Relaxed structures from a DFT study of the aqueous cleavage of the Mo-O bond of MoO2(OH)-OMoO2OH (a cluster model of MoO3) by acid hydrolysis with H3O⁺; no further explicit waters, hydrolysis

They can include metastable forms and fragments. Learned potentials proposed many of the starting structures.

The reactants' complex (5 H, 2 Mo and 8 O atoms, charge +1, singlet), relaxed in B3LYP-D4 in a continuum of water:
15
pbc="F F F"
O 1.977 -0.785 2.973
Mo 1.315 -0.901 1.423
O 2.231 -2.024 0.548
O -0.482 -1.508 1.465
O 1.401 0.773 0.578
Mo 0.994 1.579 -1.069
O 1.883 0.829 -2.298
O 1.431 3.211 -1.031
O -0.85 1.342 -1.445
O -1.815 -0.975 -0.715
H -0.999 -1.427 2.289
H -1.472 2.083 -1.308
H -1.348 -1.21 0.158
H -2.776 -0.926 -0.552
H -1.489 -0.06 -1.017

The products' complex (5 H, 2 Mo and 8 O atoms, charge +1, singlet), relaxed in B3LYP-D4 in a continuum of water:
15
pbc="F F F"
O -3.311 -0.762 1.321
Mo -1.674 -0.553 0.972
O -0.786 -1.665 1.885
O -1.331 -0.924 -0.867
O -1.105 1.181 1.46
Mo 2.111 0.31 -0.277
O 2.302 -0.656 1.091
O 3.638 0.745 -0.838
O 1.173 1.832 0.149
O 1.088 -0.778 -1.631
H -2.033 -0.789 -1.531
H 0.372 1.718 0.738
H 1.234 -0.656 -2.589
H -1.761 1.898 1.544
H 0.082 -0.899 -1.426

The reactants' complex (5 H, 2 Mo and 8 O atoms, charge +1, singlet), relaxed in B3LYP-D4 in a continuum of water:
15
pbc="F F F"
O -1.371 -2.485 1.665
Mo -0.41 -1.756 0.51
O -0.759 -2.622 -1.078
O 1.37 -1.865 0.955
O -0.833 -0.037 0.421
Mo -0.356 1.745 -0.47
O -0.4 3.302 0.191
O 0.739 1.726 -1.758
O -2.043 1.684 -1.294
O 1.268 1.372 1
H 1.714 -2.323 1.747
H -2.23 0.988 -1.951
H -0.374 -2.293 -1.917
H 1.724 0.511 0.954
H 1.961 2.054 1.024
